stibnite Sb2S3 (space group Pnma), Al on Sb's site, on the 4c site with 5 S neighbours at a mean 2.70 Å / r2SCAN+rVV10 with HSE06 band edges (remark: a charge may not be stable; a lower state may be missing) / (0/−2) CTL above the VBM: 1.53 eV / (0/−2) CTL below the CBM: 0.30 eV
silicon carbide (space group P6$_{3}$mc), Si-site Fe at the Si-core 30° partial (Shockley type, basal plane), 4H polytype, Burgers vector 1/3⟨1-100⟩, line along ⟨11-20⟩, glide plane (0001), core structure: glide set, with its core atoms paired along the line, one defect per 12.3 Å of line / HSE06 on r2SCAN geometries (remark: the same calculation in r2SCAN missed its lab check in Si) / defect–dislocation binding energy at midgap E$_{F}$, q = 0 at the core and q = -1 in the bulk, positive for attraction: 1.04 eV / E$_{b}$ to the dislocation (q = +1, E$_{b}$ > 0 attractive): 2.20 eV / E$_{b}$ to the dislocation (q = 0, E$_{b}$ > 0 attractive): 1.73 eV / E$_{b}$ to the dislocation (q = -1, E$_{b}$ > 0 attractive): 0.48 eV / E$_{b}$ to the dislocation (q = -2, E$_{b}$ > 0 attractive): 0.73 eV
amorphous In-Ga oxide (In:Ga = 1:5), O atom (bonded to 1 In and 2 Ga at 1.85 to 2.05 Å), defect-free, quenched sample 8 / LAK on r2SCAN geometries (remark: such values missed their lab check; a learned potential made the glass) / electric quadrupole coupling constant C_Q of the O-17 nucleus: 4.67 MHz
MoCp2Cl2 adsorbed on Mo(110) precovered with 5.7 CH3 per nm², surface cell area 1.75 nm² / r2SCAN+rVV10//rev-vdW-DF2 (remark: the same calculation in rev-vdW-DF2 missed its lab check on clean surfaces; an adsorbed state may be short-lived; it may split as it lands) / ΔΔE_ads vs. clean surface (positive = weaker binding): 2.17 eV
amorphous oxide of Ga and Zn in the atomic ratio 5:1, Zn atom (with a share of the trapped electrons; neighbours O at 1.95, 2.08 and 2.39 Å; nearest metal Ga at 2.36 Å; 2.25 Å from the defect) at interstitial H (charge -1; as a hydroxyl; nearest metals Zn at 2.2 Å, Ga at 2.6 Å, Ga at 2.7 Å, Ga at 2.8 Å and Ga at 2.9 Å) / r²SCAN (remark: a learned potential made the glass; metals trap two of the electrons; includes a lasting rearrangement of the glass) / increase in s-electron count within the atomic sphere relative to the same atom without the defect: 0.13
glassy Ga$_{2}$O$_{3}$, O atom (neighbours Ga at 1.83 Å (which has 4 O), Ga at 2.01 Å (5 O), Ga at 2.10 Å (5 O); 2.22 Å from the defect) at an O vacancy (charge +2; the missing O was bonded to 3 Ga; nearest metals Ga at 1.8 Å, Ga at 2.5 Å, Ga at 2.5 Å, Ga at 2.5 Å and Ga at 3.1 Å) / HSE06 on r2SCAN geometries (remark: such values missed their lab check; a learned potential made the glass; includes a lasting rearrangement of the glass) / electric quadrupole coupling constant C_Q of the O-17 nucleus: 6.15 MHz / asymmetry parameter η of the electric field gradient tensor: 0.42
amorphous In-Ga-Zn-O (In:Ga:Zn = 3:1:2), In atom (with a share of the trapped electrons; neighbours O at 2.20, 2.28, 2.29 and 2.38 Å; H at 1.83 Å; nearest metal Ga at 2.63 Å; 1.83 Å from the defect) at an O vacancy with one H 2.8 Å away (charge -1; as H on metal; the missing O was bonded to 1 In, 1 Ga and 2 Zn; the metals nearest to the vacant site are Ga at 1.5 Å, In at 1.8 Å, Zn at 2.7 Å, Zn at 2.9 Å and Zn at 3.0 Å) / r²SCAN (remark: a learned potential made the glass; it may ionize in a larger cell; metals trap two of the electrons, and in HSE06 such forms are almost never as stable as charge +1) / increase in s-electron count within the atomic sphere relative to the same atom without the defect: 0.08
wurtzite AlN (space group P63mc), Hf on Al's site next to Y on Al's site, charge 0, spin 1/2, about C1 symmetry, nucleus: Y with 5 N at 2.16 to 2.99 Å, part of the defect, 3.1 Å from the atom with the most spin / HSE06 (remark: hardly checked against measurements for such a metal; the isotropic part lacks core polarization) / isotropic hyperfine constant a of yttrium-89: -25.0 MHz / ⁸⁹Y uniaxial hyperfine constant (A∥ − a$_{iso}$)/2: -11.0 MHz
amorphous In-Ga-Zn-O (In:Ga:Zn = 1:4:1), Zn atom (neighbours O at 2.00, 2.01, 2.03, 2.08 and 2.31 Å; nearest metal Zn at 2.88 Å), quenched, defect-free, sample ID 3 / r²SCAN (remark: not checked against measurements; a learned potential made the glass) / initial-state Zn 1s core-level binding energy shift relative to the Zn average in the defect-free film: 0.04 eV
Cu(111) (clean surface), surface Cu atom (bonded to 9 Cu, and to O of the adsorbate; level with the adsorbate-free surface's top heavy atom; one of 5 alike) beside reacted HNO3 (split into NO2 (on Cu) and OH (on Cu)), adsorbate coverage of 1.14 per nm² / PBEsol ΔSCF on r2SCAN+rVV10 geometries (remark: other products may be lower) / Cu 2p3/2 core-level binding energy relative to E$_{F}$ (calibrated against one experimental peak): 932.39 eV / Cu 2p3/2 BE shift from the substrate signal: -0.42 eV
SiO2 on Si0.75Ge0.25(110) strained to Si, O atom (bonded to 2 Si at 1.62 Å with an angle of 132°; 3.3 Å from the defect's centre; 2.4 Å into the amorphous SiO2 from the interface) at a Si dangling bond (backed by three Si, a centre of the Pb family) with added F (charge 0; 0.1 Å into the Si0.75Ge0.25 from the interface) in a stack / PBEsol ΔSCF on HSE06 geometries (remark: atoms' shifts narrowly missed their lab check; one small model of the interface) / O 1s chemical shift relative to the same atom in the absence of the defect: -0.07 eV / initial-state O 1s binding energy shift relative to the same atom in the defect-free structure: -0.11 eV / O 1s ΔBE, final-state part (with defect minus without, same atom): 0.04 eV
amorphous SiO$_{2}$ with a free OH density of 1.4 nm⁻², etch step (*O)2Si(OH)2 + H2O(g) + H2O(g) → (*O)Si(OH)3 + *OH + H2O(g) (H2O breaking the Si-O back bond, with a second H2O as the proton's relay; once the site has reacted with 1 H2O), surface Si with pre-reaction bonds to O of 1.61, 1.63, 1.63 and 1.64 Å, of which the 1.61 Å one breaks, lateral cell area 1.45 nm² / HSE06-D3(BJ)//r2SCAN+rVV10 (remark: r2SCAN+rVV10 missed its lab check on barriers; a higher saddle may lie on the way; one patch of a glass that a learned potential made; one site of one small amorphous model; the barrier may be largely the molecule's release from another site; the saddle may be that of another motion; the surface is metastable, as it has a lower form) / reaction barrier measured from the adsorbed initial state: 2.53 eV / barrier height relative to the separated reactants: 0.37 eV / E$_{a}$,rev (from adsorbed products): 1.17 eV